Computed values

DD-r2SCAN run on o-HfO2 [Pca21, No. 29], Hf monovacancy, net spin 0 μB at charge 0 and 1 μB at charge -1 (remark: the same atoms are lower as another defect; a lower electronic state was found; such values missed their lab check) finished: structural relaxation energy of the q = 0 state from the atomic positions of the q = -1 state = 2.52 eV, structural relaxation energy of the q = -1 state from the atomic positions of the q = 0 state = 4.39 eV
r2SCAN meta-GGA run on 4H-SiC, Si-site Cd, in its lowest form at each charge (remark: its two charges lie on unlike sites or axes; not checked against measurements) finished: (-/2-) defect level above the top of the valence band = 1.20 eV, pressure coefficient of ε(-1/-2) − EV = 6 meV/GPa, d(EC − ET)/dp, -1/-2 level = -4 meV/GPa
PBE0-D3(BJ) run on gaseous Pt(allyl)2 finished: smallest Pt-C interatomic distance, central atom to ligand = 2.100 Å, longest Pt–C coordination distance at the Pt center = 2.153 Å, partial charge on the central Pt from IAO population analysis = 0.67 e, central-atom Pt charge from Bader charge analysis = 0.31 e
rev-vdW-DF2//r2SCAN+rVV10 run on adsorbed SiF2 on alpha-quartz SiO2(0001), 9.7 geminal SiOH/nm², coverage 0.70 per nm², intact (remark: the same calculation in r2SCAN+rVV10 missed its lab check) finished: E_slab+ads − E_slab − E_ads,free = -0.54 eV